Computed values

BaNiRhP2 (I-4m2) by PBEsol (remark: without LO-TO splitting) => highest-frequency Γ mode without LO–TO splitting 366 1/cm
Hg8Se5Te3 (P3m1) by PBEsol (remark: without LO-TO splitting) => highest-frequency Γ mode without LO–TO splitting 171 1/cm
Nb2Ru3In (P4/mmm) by PET-MAD-S 1.6 (machine-learned potential) (remark: without LO-TO splitting) => highest-frequency Γ mode without LO–TO splitting 227 1/cm
ScGaN2 (P2/m), -2.4% biaxial strain in the (100) plane by HSE06 (remark: without LO-TO splitting) => highest-frequency Γ mode without LO–TO splitting 749 1/cm
MgZnO2 (P4/mmm), at 15 GPa by PBEsol (remark: without LO-TO splitting) => highest-frequency Γ mode without LO–TO splitting 559 1/cm
Au2Sc2SeS3 (Cm) by r2SCAN (remark: without LO-TO splitting) => highest-frequency Γ mode without LO–TO splitting 352 1/cm
PdIn3Zn4 (P4/mmm) by r2SCAN (remark: without LO-TO splitting) => highest-frequency Γ mode without LO–TO splitting 178 1/cm
Nb4Ta4SiGe3 (Amm2) by MACE-MPA-0 (machine-learned potential) (remark: without LO-TO splitting) => highest-frequency Γ mode without LO–TO splitting 361 1/cm